Simulation summary

compound, symmetry, system, method, remark, result
diamond cubic Si, -, "C-C pair (C_Si–C_Si), spin-polarized, total moment 0 μB at charge state 0 and 1 μB at charge state -1", r2SCAN, the spin is unsure; may be a broken-symmetry spin state; the pair isn't bound at some charges; such energies were too low in their lab check, "classical (Franck-Condon) emission energy for radiative electron capture at charge 0 0.39 eV; vertical defect-to-conduction-band transition energy, initial charge -1 0.50 eV; vertical emission energy for recombination of a valence band hole with the defect in charge state -1 0.28 eV; vertical hole photoionization energy of the defect in charge state 0 0.38 eV"
α-quartz SiO₂, -, "Li-Mg pair (Liᵢ–Mg_Si), total magnetization (μB): 1 for q = +2, 2 for q = +1, metastable minimum for q = +1", HSE06, it has rearranged away from the named sites; the same atoms are lower as another defect; a lower electronic state was found; such energies were too low in their lab check, classical (Franck-Condon) emission energy for radiative electron capture at charge +2 2.22 eV; vertical hole photoionization energy of the defect in charge state +2 5.60 eV
monoclinic HfO₂, -, "Lu-Lu pair (Lu_Hf–Lu_Hf), total magnetization (μB): 1 for q = -1, 0 for q = -2, metastable minimum for q = -2", HSE06, one charge is never the lowest (negative U); the pair isn't bound at some charges; such energies were too low in their lab check, classical (Franck-Condon) emission energy for radiative electron capture at charge -1 3.52 eV
beta-Ga₂O₃, -, "vacancy-Ca pair (v_Ga–Ca_Ga), first Ga site 4-coordinate by O, mean 1.84 Å, second Ga site 6-coordinate by O, mean 2.00 Å, spin-only moments 0 μB (charge -2) and 1 μB (charge -3), charge -2 in a higher-lying local minimum", DD-r2SCAN, one charge is never the lowest (negative U); may be a broken-symmetry spin state; the pair isn't bound at some charges; an unsure charge correction; such values missed their lab check, "classical (Franck-Condon) emission energy for radiative electron capture at charge -2 1.61 eV; vertical defect-to-conduction-band transition energy, initial charge -3 4.42 eV"
4H-SiC, -, "vacancy-C pair (v_Si–C_Si), at the h site of Si and the k site of Si, spin moment 3 μB in charge state -1 and 2 μB in charge state -2", DD-r2SCAN, the spin is unsure; such values missed their lab check, "classical (Franck-Condon) emission energy for radiative electron capture at charge -1 0.61 eV; vertical defect-to-conduction-band transition energy, initial charge -2 1.29 eV; vertical emission energy for recombination of a valence band hole with the defect in charge state -2 2.22 eV; vertical hole photoionization energy of the defect in charge state -1 2.89 eV"
rock-salt MgO, -, "H interstitial, spin-polarized, total moment 1 μB at charge state 0 and 0 μB at charge state -1", DD-r2SCAN, one charge is never the lowest (negative U); such values missed their lab check, "classical (Franck-Condon) emission energy for radiative electron capture at charge 0 1.08 eV; vertical defect-to-conduction-band transition energy, initial charge -1 5.36 eV; vertical emission energy for recombination of a valence band hole with the defect in charge state -1 3.26 eV; vertical hole photoionization energy of the defect in charge state 0 7.54 eV"
α-Al₂O₃, "R3̄c, no. 167", "C dopant on an Al site, total magnetization (μB): 0 for q = -1, 1 for q = -2, metastable minimum for q = -1", r2SCAN, it has rearranged away from the named sites; one charge is never the lowest (negative U); such energies were too low in their lab check, "classical (Franck-Condon) emission energy for radiative electron capture at charge -1 0.26 eV; vertical defect-to-conduction-band transition energy, initial charge -2 4.71 eV; vertical emission energy for recombination of a valence band hole with the defect in charge state -2 2.44 eV; vertical hole photoionization energy of the defect in charge state -1 6.89 eV"
HfZrO4, Pc, "Au on Hf's site, net spin 1 μB at charge -2 and 0 μB at charge -3", HISS, it has rearranged away from the named sites; such values missed their lab check, "classical (Franck-Condon) emission energy for radiative electron capture at charge -2 0.92 eV; vertical defect-to-conduction-band transition energy, initial charge -3 4.37 eV"